Simulation summary

Crystal & Space group & Case & Theory & Calculated band gap [eV] \\
\hline
HI3 & P21/m & at 3 GPa & HSE06+D3 & 1.14 \\